DFT results

Cd4HgS5 (space group I-4) by PBEsol -> elastic constant C13 54.86 GPa, elastic constant C33 73.78 GPa, elastic constant C44 25.88 GPa, Poisson's ratio (Hill average) 0.371, longitudinal speed of sound in a polycrystal 3.942 km/s, transverse speed of sound in a polycrystal 1.786 km/s
rhombohedral CuCNTe (space group R3m, #160) by PBEsol -> elastic constant C13 24.86 GPa, elastic constant C33 157.8 GPa, elastic constant C44 7.47 GPa, Poisson's ratio (Hill average) 0.350, longitudinal speed of sound in a polycrystal 3.937 km/s, transverse speed of sound in a polycrystal 1.891 km/s
rhombohedral Ba4N2HI (space group R-3m, #166) by HSE06 -> elastic constant C13 19.78 GPa, elastic constant C33 61.83 GPa, elastic constant C44 17.98 GPa, Poisson's ratio (Hill average) 0.280, longitudinal speed of sound in a polycrystal 3.400 km/s, transverse speed of sound in a polycrystal 1.879 km/s
tetragonal B2CTe (space group I-42d, #122) by r2SCAN -> elastic constant C13 98.49 GPa, elastic constant C33 328.1 GPa, elastic constant C44 171.1 GPa, Poisson's ratio (Hill average) 0.160, longitudinal speed of sound in a polycrystal 7.981 km/s, transverse speed of sound in a polycrystal 5.080 km/s